Sr2(CN2)F2 (Cmce), (110) surface
functional: r²SCAN+rVV10
surface energy γ: 0.8 J m⁻²

cubic Zn₄Te₃Se (P4̄3m, cubic), substitutional thallium impurity at the zinc site (Tl_Zn)
functional: r²SCAN+rVV10, against HSE06's band edges
EC − ED: 0.82 eV
energy of the defect's acceptor level (E_VBM = 0): 1.40 eV
deepest defect level measured from the nearest band edge: 0.82 eV
defect luminescence band maximum: 0.94 eV
classical carrier capture barrier ΔEb: 0.68 eV

orthorhombic Cd₄TeS₃ (Pmn2₁, orthorhombic)
functional: r²SCAN+rVV10
flatness of the minimum-surface-energy crystal shape: 1.037
dominant facet family's share of the equilibrium crystal shape (ECS) area: 24 %
surface energy weighted by Wulff facet area fractions: 0.53 J m⁻²
E_form (5 nm NP): -0.586 eV atom⁻¹

orthorhombic Sc₂CuGa₃ (Pmm2, orthorhombic)
functional: r²SCAN+rVV10
shear modulus: 68 GPa
Young's modulus E: 166 GPa

hexagonal Ti₃C₂Sb(0001) slab (P6₃/mmc, hexagonal)
functional: PBEsol
E_vac − EF: 5.1 eV

monoclinic GdMoO₄F(102̄) slab (P2₁/c, monoclinic)
functional: r2SCAN
IP: 7.9 eV

tetragonal BaAgTe₂(110) slab (P4/nmm, tetragonal)
functional: r2SCAN
E_vac − EF: 2.9 eV

rock-salt ZnO (Fm3̄m, cubic)
functional: r²SCAN+rVV10
conduction-band density of states effective mass: 0.22 m_0
DOS effective mass md* for holes: 8.87 m_0
m*e along the lightest axis: 0.22 m_0
electron effective mass in the heaviest direction: 0.22 m_0
energy of the lowest opposite-spin conduction state above the conduction band minimum: 0.00 eV
smallest energy separation to the next band among states near the valence band maximum: 0.00 eV
measured: ZnO (P63mc): electron mass = 0.24 m_e (298 K)